Calculated properties

compound  space group  method  remark  formation energy [eV/atom]
monoclinic YCBr  C2/m  MACE-MPA-0 (machine-learned potential)  doubtful: it includes the strain energy of another functional's geometry  -1.20